| Crystal | System | Functional | Remark | Result |
|---|---|---|---|---|
| reaction MoCp2Cl2* → Mo(cyclo[CCHCHCHCH])CpCl2* + H* on Mo(110) precovered with 5.7 CH3 per nm² | slab area 1.75 × 10⁻¹⁴ cm² per cell | harmonic transition-state theory on RPBE//rev-vdW-DF2 | an adsorbed state may be short-lived; may be too fast, as any rise to the separated fragments isn't counted; the reactant is unbound in this method, so this means little | lg(k_fwd/s⁻¹) at 200 °C 11.3; lg(k_fwd/s⁻¹) at 300 °C 11.6; lg(k_fwd/s⁻¹) at 400 °C 11.9 |
| the reaction SiCl* + H* → HCl* + Si* on Co/Si-terminated CoSi2(110) | - | harmonic transition-state theory on rev-vdW-DF2 | this method missed its lab check on barriers | log10 of the forward rate coefficient in s⁻¹ per surface site at 200 °C, for unit coverages of the reactants -5.7; log10 of the forward rate coefficient in s⁻¹ per surface site at 300 °C, for unit coverages of the reactants -2.3; log10 of the forward rate coefficient in s⁻¹ per surface site at 400 °C, for unit coverages of the reactants 0.1; log10 of the reverse rate constant in s⁻¹ at 300 °C, per site at unit coverages 9.8 |
| reaction SiH3CH3* → SiH2CH3* + H* on Si-terminated tetragonal MoSi2(112) precovered with 3.6 (Cp) per nm² | slab area 1.65 × 10⁻¹⁴ cm² per cell | harmonic transition-state theory on optB88-vdW//rev-vdW-DF2 | the same calculation in rev-vdW-DF2 missed its lab check on clean surfaces' barriers; the layer rearranges into a higher form than its reference, and a lower one may exist; the search may have missed a lower arrangement of the layer | lg(k_fwd/s⁻¹) at 200 °C -0.5; lg(k_fwd/s⁻¹) at 300 °C 1.6; lg(k_fwd/s⁻¹) at 400 °C 3.0; log10 of the reverse rate constant in s⁻¹ at 300 °C, per site at unit coverages 4.6; log10 of the reactive sticking coefficient at 300 °C, neglecting site blocking by the layer -10.4 |
| CH3CH2I* dissociation to CH3CHI* + H* on I/Ru(0001) with 4.9 I atoms/nm² | slab area 1.02 × 10⁻¹⁴ cm² per cell | harmonic transition-state theory on rev-vdW-DF2 | this method missed its lab check on clean surfaces' barriers | lg(k_fwd/s⁻¹) at 200 °C 3.2; lg(k_fwd/s⁻¹) at 300 °C 4.8; lg(k_fwd/s⁻¹) at 400 °C 5.9; log10 of the reverse rate constant in s⁻¹ at 300 °C, per site at unit coverages 7.5 |
| step Ru(OH)* + H* → Ru* + H2O* on the Al/Ru-terminated RuAl(110) surface | - | harmonic transition-state theory on r2SCAN+rVV10//rev-vdW-DF2 | the same calculation in rev-vdW-DF2 missed its lab check on barriers; the saddle is only one stage's, and another may be higher; DFT didn't follow the whole path; the slab's lower magnetic state isn't used | log10 of the forward rate coefficient in s⁻¹ per surface site at 200 °C, for unit coverages of the reactants -3.8; log10 of the forward rate coefficient in s⁻¹ per surface site at 300 °C, for unit coverages of the reactants -1.0; log10 of the forward rate coefficient in s⁻¹ per surface site at 400 °C, for unit coverages of the reactants 0.9; log10 of the reverse rate constant in s⁻¹ at 300 °C, per site at unit coverages 9.1 |
| CH3N(CH3)CH2CH2NCH3_ads → CH3N(CH3)CH2CHNCH3_ads + H_ads on aluminum-terminated NiAl(100) | - | harmonic transition-state theory on optB88-vdW//rev-vdW-DF2 | the same calculation in rev-vdW-DF2 missed its lab check on barriers | lg(k_fwd/s⁻¹) at 200 °C 5.8; lg(k_fwd/s⁻¹) at 300 °C 7.2; lg(k_fwd/s⁻¹) at 400 °C 8.1; log10 of the reverse rate constant in s⁻¹ at 300 °C, per site at unit coverages -0.5 |
| HfCp(N(CH3)2)2(ad) → Hf(N(CH3)2)2(ad) + Cp(ad) on HfN(100) (Hf/N-terminated) | - | harmonic transition-state theory on RPBE//rev-vdW-DF2 | the barrier may be too low, as DFT didn't follow the whole path; a much lower path may exist; DFT didn't follow the whole path | lg(k_fwd/s⁻¹) at 200 °C -1.8; lg(k_fwd/s⁻¹) at 300 °C 0.8; lg(k_fwd/s⁻¹) at 400 °C 2.7; log10 of the reverse rate constant in s⁻¹ at 300 °C, per site at unit coverages 0.4 |
| elementary reaction cyclo[CH(SiH)CHCHCHCH]_ads → cyclo[CH(Si)CHCHCHCH]_ads + H_ads over Si/Ti-terminated C54-type TiSi2(131) (axis setting a < b < c) | - | harmonic transition-state theory on optB88-vdW//rev-vdW-DF2 | the same calculation in rev-vdW-DF2 missed its lab check on barriers | lg(k_fwd/s⁻¹) at 200 °C 9.9; lg(k_fwd/s⁻¹) at 300 °C 10.5; lg(k_fwd/s⁻¹) at 400 °C 10.9; log10 of the reverse rate constant in s⁻¹ at 300 °C, per site at unit coverages 10.1 |
| reaction Rh(Me-amd)(CO)2* → Rh(Me-amd)(CO)* + CO* on Rh(111) precovered with 6.4 CH3 per nm² | 1.57 nm² cell, Me-amd: N,N'-dimethylacetamidinate | harmonic transition-state theory on RPBE//rev-vdW-DF2 | the saddle has no imaginary mode on a rigid slab; may be too fast, as any rise to the separated fragments isn't counted | lg(k_fwd/s⁻¹) at 200 °C 11.5; lg(k_fwd/s⁻¹) at 300 °C 11.8; lg(k_fwd/s⁻¹) at 400 °C 12.0 |
| elementary step cyclo[CH2CH2CHCHCH2CHCHCH]* → cyclo[CCHCH2CH2CHCHCH2CH]* + H* on the Pt(111) surface | - | harmonic transition-state theory on r2SCAN+rVV10//rev-vdW-DF2 | the same calculation in rev-vdW-DF2 missed its lab check on barriers | lg(k_fwd/s⁻¹) at 200 °C 8.1; lg(k_fwd/s⁻¹) at 300 °C 9.0; lg(k_fwd/s⁻¹) at 400 °C 9.7; log10 of the reverse rate constant in s⁻¹ at 300 °C, per site at unit coverages 6.9 |
| reaction Ir(hfac)(CO)2* → Ir(CO)2* + hfac* on Ir(111) precovered with 5.6 CO per nm² | 1.61 nm² cell, hfac: hexafluoroacetylacetonate | harmonic transition-state theory on RPBE//rev-vdW-DF2 | DFT didn't follow the whole path; may be too fast, as any rise to the separated fragments isn't counted; the reactant is unbound in this method, so this means little | lg(k_fwd/s⁻¹) at 200 °C 4.9; lg(k_fwd/s⁻¹) at 300 °C 6.3; lg(k_fwd/s⁻¹) at 400 °C 7.3 |
| AlHI_ads → AlI_ads + H_ads on aluminum-terminated Ni2Al3(10-11) | - | harmonic transition-state theory on rev-vdW-DF2 | this method missed its lab check on barriers | lg(k_fwd/s⁻¹) at 200 °C 9.8; lg(k_fwd/s⁻¹) at 300 °C 10.3; lg(k_fwd/s⁻¹) at 400 °C 10.7; log10 of the reverse rate constant in s⁻¹ at 300 °C, per site at unit coverages 8.3 |
| elementary step CH2CHCHC* + * → CHCHCHC* + H* on Co(0001) | - | harmonic transition-state theory on r2SCAN+rVV10//rev-vdW-DF2 | the same calculation in rev-vdW-DF2 missed its lab check on barriers | lg(k_fwd/s⁻¹) at 200 °C 9.4; lg(k_fwd/s⁻¹) at 300 °C 10.0; lg(k_fwd/s⁻¹) at 400 °C 10.4; log10 of the reverse rate constant in s⁻¹ at 300 °C, per site at unit coverages 7.6 |
| Al(C5H5)Cl2* → AlCl2* + C5H5* over Al/Rh-terminated RhAl(110) | - | harmonic transition-state theory on RPBE//rev-vdW-DF2 | an adsorbate's ring lies on the surface, and has nearly left its metal | lg(k_fwd/s⁻¹) at 200 °C 11.4; lg(k_fwd/s⁻¹) at 300 °C 11.7; lg(k_fwd/s⁻¹) at 400 °C 12.0 |
| reaction Al(CH3)2ClI* + Cu* → Al(CH3)ClI* + Cu(CH3)* on Al/Cu-terminated η2-CuAl(001) (axes b < c < a) | - | harmonic transition-state theory on RPBE//rev-vdW-DF2 | - | log10 of the forward rate coefficient in s⁻¹ per surface site at 200 °C, for unit coverages of the reactants -0.8; log10 of the forward rate coefficient in s⁻¹ per surface site at 300 °C, for unit coverages of the reactants 1.5; log10 of the forward rate coefficient in s⁻¹ per surface site at 400 °C, for unit coverages of the reactants 3.1; log10 of the reverse rate constant in s⁻¹ at 300 °C, per site at unit coverages -2.8 |
| dissociation of adsorbed SiH3CH3 into adsorbed CH3 and SiH3 on Si-terminated NbSi2(10-12) with 5.2 preadsorbed I atoms per nm² | slab area 1.53 × 10⁻¹⁴ cm² per cell | harmonic transition-state theory on optB88-vdW//rev-vdW-DF2 | the same calculation in rev-vdW-DF2 missed its lab check on clean surfaces' barriers; the surface itself rearranges; an adsorbed state may be short-lived; the layer rearranges into a higher form than its reference, and a lower one may exist; a lower path, on which other bonds change too, may exist | lg(k_fwd/s⁻¹) at 200 °C -12.6; lg(k_fwd/s⁻¹) at 300 °C -8.7; lg(k_fwd/s⁻¹) at 400 °C -6.0 |
| reaction SiHF2* → SiHF* + F* on Si-terminated ZrSi2(021) (axes c < a < b) | - | harmonic transition-state theory on RPBE//rev-vdW-DF2 | - | lg(k_fwd/s⁻¹) at 200 °C 0.6; lg(k_fwd/s⁻¹) at 300 °C 2.6; lg(k_fwd/s⁻¹) at 400 °C 4.1; log10 of the reverse rate constant in s⁻¹ at 300 °C, per site at unit coverages 2.3 |
| surface reaction CH2CHCH2(a) → CH2CCH2(a) + H(a) on the Si termination of NiSi2(111) in the presence of 2.6 preadsorbed Si atoms per nm² | slab area 1.15 × 10⁻¹⁴ cm² per cell | harmonic transition-state theory on rev-vdW-DF2 | this method missed its lab check on clean surfaces' barriers; the surface itself rearranges | lg(k_fwd/s⁻¹) at 200 °C -0.4; lg(k_fwd/s⁻¹) at 300 °C 2.2; lg(k_fwd/s⁻¹) at 400 °C 4.0; log10 of the reverse rate constant in s⁻¹ at 300 °C, per site at unit coverages 0.4 |
| reaction of surface-bound Si2H6 with one fluorine adatom to yield SiH3SiH2 and HF, both adsorbed, on the Si-terminated (210) face of HfSi (b axis shortest, a axis longest) | - | harmonic transition-state theory on rev-vdW-DF2 | this method missed its lab check on barriers; an adsorbate has partly split; only an estimate, as no saddle converged | log10 of the forward rate coefficient in s⁻¹ per surface site at 200 °C, for unit coverages of the reactants -2.9; log10 of the forward rate coefficient in s⁻¹ per surface site at 300 °C, for unit coverages of the reactants -0.1; log10 of the forward rate coefficient in s⁻¹ per surface site at 400 °C, for unit coverages of the reactants 1.8; log10 of the reverse rate constant in s⁻¹ at 300 °C, per site at unit coverages 9.8 |
| elementary step cyclo[C(CH3)N(CH3)SiHN(CH3)]* → cyclo[C(CH3)N(CH3)SiN(CH3)]* + H* on the Ni(111) surface | - | harmonic transition-state theory on r2SCAN+rVV10//rev-vdW-DF2 | the same calculation in rev-vdW-DF2 missed its lab check on barriers; the barrier may be far too high, as the top wasn't joined to the reactant; no saddle, as the path falls straight to the products | lg(k_fwd/s⁻¹) at 200 °C 9.2; lg(k_fwd/s⁻¹) at 300 °C 9.6; lg(k_fwd/s⁻¹) at 400 °C 10.0; log10 of the reverse rate constant in s⁻¹ at 300 °C, per site at unit coverages 5.8 |
| Si2H6_ads + Cl_ads → SiH3SiH2_ads + HCl_ads on mixed Co/Si-terminated CoSi(100) pre-covered with 8.5 Cl per nm² | slab area 1.17 × 10⁻¹⁴ cm² per cell | harmonic transition-state theory on RPBE//rev-vdW-DF2 | the surface itself rearranges; it may split as it lands; the layer rearranges into a higher form than its reference, and a lower one may exist | log10 of the forward rate coefficient in s⁻¹ per surface site at 200 °C, for unit coverages of the reactants -16.3; log10 of the forward rate coefficient in s⁻¹ per surface site at 300 °C, for unit coverages of the reactants -11.5; log10 of the forward rate coefficient in s⁻¹ per surface site at 400 °C, for unit coverages of the reactants -8.2 |
| cleavage of Al(CH3)2ClI* into Al(CH3)2I* and Cl* on the Al/Cu-terminated (101) surface of θ-phase CuAl2 | - | harmonic transition-state theory on optB88-vdW//rev-vdW-DF2 | the same calculation in rev-vdW-DF2 missed its lab check on barriers | lg(k_fwd/s⁻¹) at 200 °C 9.2; lg(k_fwd/s⁻¹) at 300 °C 9.7; lg(k_fwd/s⁻¹) at 400 °C 10.1 |
| surface reaction AlH2(CH3)* → AlH2* + CH3* over Al-terminated D0_23-ZrAl3(110) | - | harmonic transition-state theory on optB88-vdW//rev-vdW-DF2 | the same calculation in rev-vdW-DF2 missed its lab check on barriers | lg(k_fwd/s⁻¹) at 200 °C 7.1; lg(k_fwd/s⁻¹) at 300 °C 8.1; lg(k_fwd/s⁻¹) at 400 °C 8.8; log10 of the reverse rate constant in s⁻¹ at 300 °C, per site at unit coverages 11.9; log10 of the fraction of gas-phase collisions with the surface that lead to reaction at 300 °C 0.0 |